Calculated properties

crystal	space group	system	theory	remark	E<sub>form</sub> [eV]
TiSn<sub>3</sub>S<sub>5</sub>Se<sub>3</sub>	P1	neutral S-site vacancy (site 3 of 5), 24-atom cell, from the pure elements	HSE06+D3(BJ)	doubtful: it includes the strain energy of another functional's geometry	2.15
Mg5Pt6Ni	Immm	neutral B interstitial, 36-atom cell, from the pure elements	BLYP	doubtful: it includes the strain energy of another functional's geometry	0.32
Pb<sub>3</sub>SSe<sub>2</sub>	C2/c	neutral interstitial Se, 36-atom cell, from the pure elements	r2SCAN+rVV10	-	1.67
Pt<sub>2</sub>Ni<sub>3</sub>CuAl<sub>6</sub>	Amm2	neutral Ni-on-Al antisite defect (next to 6 Al, 2 Cu, 2 Ni and 4 Pt), 24-atom cell, from the pure elements	PBEsol	-	0.79
CrAg<sub>7</sub>	Fm-3m	neutral Ag-site vacancy (next to 10 Ag and 2 Cr), 32-atom cell, Cr-rich	PBEsol	-	1.36
HfGe<sub>2</sub>Si<sub>3</sub>N<sub>8</sub>	R-3m	neutral interstitial N, 28-atom cell, from the pure elements	revTPSS	doubtful: it includes the strain energy of another functional's geometry	3.61
La<sub>3</sub>Rh<sub>9</sub>P<sub>2</sub>	P-3m1	neutral Rh-on-P antisite defect, 28-atom cell, from the pure elements	r2SCAN	-	5.00
SrPd<sub>2</sub>Au<sub>4</sub>	I4/mmm	neutral Sr-site vacancy, 28-atom cell, from the pure elements	r2SCAN	-	3.89
BaPdTe	P63/mmc	neutral Te vacancy, 24-atom cell, from the pure elements	r2SCAN	-	4.36
Sr2CaPd3Sb4	P-4m2	neutral Sb vacancy (site 2 of 3), 30-atom cell, from the pure elements	MACE-MPA-0 (machine-learned potential)	-	1.19
VHf<sub>4</sub>TaC<sub>6</sub>	P1	neutral Hf-site vacancy (site 4 of 4), 36-atom cell, from the pure elements	PET-OMat-S (machine-learned potential)	-	7.25
SrCoRuGe2	I-4m2	neutral Ru interstitial, 25-atom cell, from the pure elements	r2SCAN+rVV10	-	2.29
VNi6In	P4/mmm	neutral Ni-on-V antisite, 32-atom cell, from the pure elements	PET-OMat-S (machine-learned potential)	-	1.46
Sc<sub>5</sub>TeSe<sub>5</sub>	P-1	neutral Se-site vacancy (site 2 of 3), 33-atom cell, from the pure elements	r2SCAN	-	4.27
BaMo<sub>6</sub>Te<sub>8</sub>	R-3	neutral Mo-site vacancy, 30-atom cell, from the pure elements	MS-PBEl	doubtful: it includes the strain energy of another functional's geometry	2.08
CuAl7	Fm-3m	neutral Al vacancy (next to 10 Al and 2 Cu), 64-atom cell, Al-rich	MACE-MPA-0 (machine-learned potential)	-	0.56
PbZnS2	P3m1	neutral Pb vacancy (4-fold site), 32-atom cell, from the pure elements	r2SCAN+D3(BJ)	-	2.51
YSc<sub>3</sub>Al<sub>2</sub>N<sub>6</sub>	C2/m	neutral Al-on-Sc antisite defect (site 2 of 2), 36-atom cell, from the pure elements	r2SCAN	-	2.16
Ca<sub>2</sub>La<sub>2</sub>Ru	P4/mmm	neutral C in an interstitial position, 30-atom cell, from the pure elements	SOGGA	doubtful: it includes the strain energy of another functional's geometry	0.01
rubidium copper trichloride	I4/mmm	neutral Rb-site vacancy, 40-atom cell, from the pure elements	PET-OMat-S (machine-learned potential)	-	4.42
Pt<sub>5</sub>InGe	P4/mmm	neutral Pt-site vacancy (12-fold site), 28-atom cell, from the pure elements	r2SCAN+SOC	-	0.57
Ta<sub>2</sub>Pt<sub>9</sub>In	P4/mmm	neutral Ta-on-Pt antisite defect (site 4 of 4), 24-atom cell, from the pure elements	r2SCAN+SOC	doubtful: it includes the strain energy of another functional's geometry	0.47
Pb2Ti4O9F2	C2/m	neutral O vacancy (site 4 of 5), 34-atom cell, from the pure elements	r2SCAN	-	5.72
LaCoNi	P-6m2	neutral Co-on-La antisite, 24-atom cell, from the pure elements	r2SCAN	doubtful: it includes the strain energy of another functional's geometry	2.59